Calculated properties

- amorphous InGaZnO4, O atom (bonded to 1 In, 1 Ga and 1 Zn; 2.87 Å from the defect) at an O vacancy (charge 0; the missing O was bonded to 2 In, 1 Ga and 1 Zn; nearest metals Ga at 1.4 Å, In at 2.0 Å, Zn at 2.5 Å, In at 2.7 Å and Zn at 3.2 Å): r2SCAN (remark: not checked against measurements; a learned potential made the glass; with the core hole its sign may differ) initial-state contribution to the O 1s binding energy shift from the average over O atoms in the defect-free film 0.06 eV, initial-state O 1s core-level binding energy shift relative to the same atom in the defect-free structure -0.01 eV